{"compound": "Ge3SnTe4", "space_group": "I-42m", "method": "GGA-PBEsol", "remark": "without LO-TO splitting", "highest Γ-point phonon frequency [cm⁻¹]": 152}
{"compound": "orthorhombic BiIn4NP2", "space_group": "#25", "method": "GGA-PBEsol", "remark": "doubtful: differences from other cells or methods may come from unequal k-meshes, smearings or other settings; without LO-TO splitting", "highest Γ-point phonon frequency [cm⁻¹]": 410}